According to HSE03, PdAg5 (R32) has a D(E) averaged from about 0.2 eV below to about 0.2 eV above EF of 0.241 states/eV per atom. At the optPBE-vdW level, Te4Sb3AsSe2 (Cm) (remark: doubtful: the gap is so narrow that the bands may be inverted) shows an average electron effective mass of 0.20 mₑ. At the r2SCAN+rVV10 level, W4Se5Te3 (P3m1) shows a ρ_calc of 9.338 g/cc, a mean nearest-neighbour distance of 2.598 Å, a unit cell dimension a of 3.384 Å, a lattice parameter c of 27.13 Å and a mean W-site bond distance (CN = 6) of 2.605 Å. According to DFT (r2SCAN), AlB3N4 (P-4m2) has a computed band-gap energy of 3.92 eV. At the hybrid DFT (HSE06) level, Mg3BN3 (P63/mmc) (+3% uniaxial strain along [1-100]) shows a computed band-gap energy of 2.28 eV. According to GFN1-xTB (tight binding), SnSi3 (Cmcm) (-0.75% biaxial strain in the (100) plane) has a cell volume per atom of 23.6 A^3/atom. At the vdW-DF2 level, LiZn2InSe4 (I-42m) shows an average electron effective mass of 0.12 mₑ. At the DFT (LDA) level, TlCuGeS4 (I-4) shows a ΔEf of -0.38 eV atom⁻¹. At the PET-OMat-S (machine-learned potential) level, CuAl2-type In2Cu shows a minimum optical phonon frequency ω_min at the Γ point (imaginary modes negative) of 53.31 cm-1. According to DFT (r2SCAN), BiRb2IO6 (Fm-3m) (remark: doubtful: two programs disagree under PBEsol) has a ΔEf of -1.22 eV atom⁻¹. According to DFT (r2SCAN), LaNiO2 (P4/mmm) (-2% biaxial strain in the (100) plane) (remark: doubtful; without LO-TO splitting) has a top zone-centre optical mode of 611 cm-1. According to DFT (r2SCAN), HfTaNbIr (F-43m) has a λ of 0.460 and an electronic mean free path at T = 300 K of 5.150 nm.